Simulation summary

According to r2SCAN+rVV10 with HSE06 band edges, interstitial Cr in Ge4SeS3 (space group P-1) (an ordered alloy, in the growth that favours it most, with chemical potentials relative to the elements of -1.76 eV for Cr) (remark: a lower state may be missing; not checked against measurements) has a formation energy (charge +3, Fermi level at VBM) of 1.20 eV, a formation energy (charge +2, Fermi level at VBM) of 1.47 eV, a formation energy (charge +1, Fermi level at VBM) of 2.04 eV, a formation energy (charge 0, Fermi level at VBM) of 3.02 eV, a formation energy (charge -1, Fermi level at VBM) of 4.36 eV and a defect formation energy at mid-gap of 2.85 eV.

At the HSE06 hybrid DFT level, a defect pair of a substitutional titanium impurity at the indium site and an indium-site vacancy in bixbyite In2O3 (6-fold O-coordinated In site (mean distance 2.18 Å) and 6-fold O-coordinated In site (mean distance 2.19 Å), total magnetic moment 1 μB for q = -1 and 0 μB for q = -2, metastable configuration for q = -1) (remark: one charge is never the lowest (negative U)) shows a configuration-coordinate difference ΔQ between the q = -1 and q = -2 equilibrium geometries of 2.89 amu^½ Å and a peak atomic displacement for the -1/-2 charge-state pair of 0.17 Å.

At the harmonic transition-state theory on rev-vdW-DF2 level, cyclo[CH(SiI2)CHCHCHCH]* → cyclo[CH(SiI)CHCHCHCH]* + I* on Si/Ti-terminated Ti5Si3(0001) (remark: this method missed its lab check on barriers; the surface itself rearranges; the program warned about an electronic state) shows a log10 of the forward rate constant in s⁻¹ at 200 °C of 6.0, a log10 of the forward rate constant in s⁻¹ at 300 °C of 7.2 and a log10 of the forward rate constant in s⁻¹ at 400 °C of 8.0.

At the DFT-LDA level, polar orthorhombic (Pca21) ZrO2 with Ca on 3.12% of the cation sites and W on 3.12% of the cation sites (zero stress, single Zr30CaWO64 SQS, homogeneous polarization switching via Pbcm, O ions crossing the cation planes) (remark: not checked against measurements) shows a ferroelectric switching barrier of 130.5 meV per formula unit, an end-point energy difference of the switching path (final minus initial) at fixed dopant arrangement of 0.0 meV per formula unit and a c-axis spontaneous polarization, half the polarization change on switching of 66.6 μC/cm2.